* CaLaAgSi3 (Fmmm), Zn_Si (site 1 of 2), 1-in-12 replacement: HISS density of states within about 0.4 eV of the Fermi level 0.276 states/eV per atom
* HfZr4MoN6 (P3m1): MS-PBEl density of states within about 0.4 eV of the Fermi level 0.399 states/eV per atom
* Ag5In2Sn2 (010) surface (P-1), film 20.3 angstroms in thickness: HISS (remark: doubtful: it includes the strain energy of another functional's geometry) surface energy 0.54 J/m²
* SrIrCoB2 (I-4m2): DFT (r2SCAN) volume 15.1 Å³ per atom